the sublimation W4Cl16S4(s) → W4Cl16S4(g), molecular crystal, space group P21/c, 2 formula units per primitive cell by rev-vdW-DF2 (remark: this method missed its lab check on differences between like compounds; this functional's sublimation energies depend on the pseudopotentials) -> E_sub (no ZPE or thermal corrections) 259.8 kJ/mol, enthalpy of sublimation at 298 K 254.4 kJ/mol, negative of the intermolecular lattice energy 262.7 kJ/mol, negative of the intramolecular strain energy in the crystal -2.9 kJ/mol
solid Nb(NEt2)5, crystal type: molecular, space group: P1, formula units per primitive cell: 3 by r²SCAN+rVV10//rev-vdW-DF2 (remark: the same calculation in rev-vdW-DF2 missed its lab check on differences between like compounds) -> E_sub (no ZPE or thermal corrections) 145.3 kJ/mol, sublimation enthalpy at 298 K, estimated as the static lattice energy magnitude minus 2RT 140.3 kJ/mol
solid Zn(C4H11NO)(acac)2 (C4H11NO has SMILES CN(C)CCO), molecular crystal, space group P-1, 2 formula units per primitive cell by r²SCAN-D4//rev-vdW-DF2 (remark: the same calculation in rev-vdW-DF2 missed its lab check on differences between like compounds) -> E_sub (no ZPE or thermal corrections) 141.4 kJ/mol, sublimation enthalpy at 298 K, estimated as the static lattice energy magnitude minus 2RT 136.4 kJ/mol, static sublimation energy (D4 dispersion term only) 72.1 kJ/mol
sublimation 1/2 In2(CH2SiMe3)4(OSiMe3)2(s) → InC11H31OSi3(g) (CH2SiMe3 has SMILES C[Si](C)(C)[CH2-]), molecular crystal, space group P1̄, Z = 2 in the primitive cell by rev-vdW-DF2 (remark: this method missed its lab check on differences between like compounds; this functional's sublimation energies depend on the pseudopotentials) -> E_sub (no ZPE or thermal corrections) 175.8 kJ/mol, sublimation enthalpy at 298 K, estimated as the static lattice energy magnitude minus 2RT 170.8 kJ/mol
solid W(C3H6N2)(CO)5 (C3H6N2 has SMILES [C-]1=[NH+]CCN1), molecular crystal, space group P1̄, Z = 2 in the primitive cell by rev-vdW-DF2 (remark: this method missed its lab check on differences between like compounds; this functional's sublimation energies depend on the pseudopotentials) -> E_sub (no ZPE or thermal corrections) 120.6 kJ/mol, enthalpy of sublimation at 298 K 114.6 kJ/mol, negative of the intermolecular lattice energy 126.6 kJ/mol, negative of the intramolecular strain energy in the crystal -6.0 kJ/mol
sublimation 1/2 Ga2(C7H17N2)2Cl2H2(s) → GaC7ClH18N2(g) (C7H17N2 has SMILES CN(C)CC(C)(C)C[NH-]), molecular crystal, space group P21/c, Z = 2 in the primitive cell by rev-vdW-DF2 (remark: this method missed its lab check on differences between like compounds; this functional's sublimation energies depend on the pseudopotentials) -> E_sub (no ZPE or thermal corrections) 127.7 kJ/mol, sublimation enthalpy at 298 K, estimated as the static lattice energy magnitude minus 2RT 122.7 kJ/mol
solid Al2(NEt2)2(tBu)Cl3, molecular solid, P21/c, 4 f.u. per primitive cell, assumed isostructural with the gallium analogue by r²SCAN-D4//rev-vdW-DF2 (remark: the same calculation in rev-vdW-DF2 missed its lab check on differences between like compounds) -> E_sub (no ZPE or thermal corrections) 110.8 kJ/mol, sublimation enthalpy at 298 K, estimated as the static lattice energy magnitude minus 2RT 105.8 kJ/mol, static sublimation energy (D4 dispersion term only) 70.7 kJ/mol
solid Ti(C5H10NO2)4 (C5H10NO2 has SMILES CCN(CC)C(=O)[O-]), molecular crystal, P21/c, Z = 4 (primitive cell), ordered model of the disordered structure by PBE0-D4//rev-vdW-DF2 (remark: the same calculation in rev-vdW-DF2 missed its lab check on differences between like compounds; a free molecule wasn't fully relaxed) -> E_sub (no ZPE or thermal corrections) 171.4 kJ/mol, sublimation enthalpy at 298 K, estimated as the static lattice energy magnitude minus 2RT 166.4 kJ/mol, static sublimation energy (D4 dispersion term only) 174.8 kJ/mol